DFT results

## unpassivated (110) face of rutile-structured TiO2, ordered monolayer of the carboxylic acid C19H38O2 (R-COOH → RCOO* + H*, R = octadecyl, H* on a surface anion), 5.23 molecules per nm², 2 per cell
rev-vdW-DF2 results
remark: sensitive to the slab's thickness; not every molecule is bonded to the surface; protons moved, so the layer isn't quite the equation's product
number of gauche bonds in the tails: 0 per cell
mean number of bonds to the surface: 1 per molecule
mean bond length from the molecule's O to the surface's Ti: 2.08 Å

## bare Co(0001) surface, ordered monolayer of the thiol C11H22S (R-SH → RS* + ½ H2, R = undec-10-enyl), 4.76 molecules per nm², 1 per cell
rev-vdW-DF2 results
number of gauche bonds in the tails: 0 per cell
mean number of bonds to the surface: 3 per molecule
mean bond length from the molecule's S to the surface's Co: 2.27 Å

## bare monoclinic ZrO2(-111) substrate, ordered monolayer of the alcohol C8H18O (R-OH → RO* + H*, R = octyl, H* on a surface anion), 4.51 molecules per nm², 2 per cell
rev-vdW-DF2 results
remark: protons moved, so the layer isn't quite the equation's product
number of gauche bonds in the tails: 0 per cell
mean number of bonds to the surface: 1 per molecule
mean bond length from the molecule's O to the surface's Zr: 2.23 Å

## adsorbate-free NiAl(110), ordered monolayer of the phosphonic acid C18H39O3P (R-PO(OH)2 → RPO3* + H2, R = octadecyl), 3.46 molecules per nm², 2 per cell
rev-vdW-DF2 results
remark: the molecules pull a cation off the surface, and may etch it
number of gauche bonds in the tails: 0 per cell
mean number of bonds to the surface: 4 per molecule
mean bond length from the molecule's O to the surface's Al: 1.90 Å
bond length from the molecule's O to the surface's Ni: 2.30 Å

## bare Ir(111) surface, ordered monolayer of the amine C12H27N (R-NH2 → RNH2*, R = dodecyl), 4.49 molecules per nm², 2 per cell
rev-vdW-DF2 results
number of gauche bonds in the tails: 0 per cell
mean number of bonds to the surface: 1 per molecule
mean bond length from the molecule's N to the surface's Ir: 2.20 Å

## bare Mo(110) surface, ordered monolayer of the alcohol C10H5F17O (R-OH → RO* + ½ H2, R = 1H,1H,2H,2H-perfluorodecyl), 3.58 molecules per nm², 1 per cell
rev-vdW-DF2 results
number of gauche bonds in the tails: 0 per cell
mean number of bonds to the surface: 3 per molecule
mean bond length from the molecule's O to the surface's Mo: 2.20 Å

## bare Pt(111) surface, ordered monolayer of the phosphonic acid C8H19O3P (R-PO(OH)2 → RPO3* + H2, R = octyl), 5 molecules per nm², 1 per cell
rev-vdW-DF2 results
number of gauche bonds in the tails: 0 per cell
mean number of bonds to the surface: 3 per molecule
mean bond length from the molecule's O to the surface's Pt: 2.06 Å

## bare Rh(111) surface, ordered monolayer of the thiol C11H24S (R-SH → RS* + ½ H2, R = undecyl), 4.02 molecules per nm², 1 per cell
rev-vdW-DF2 results
number of gauche bonds in the tails: 0 per cell
mean number of bonds to the surface: 3 per molecule
mean bond length from the molecule's S to the surface's Rh: 2.50 Å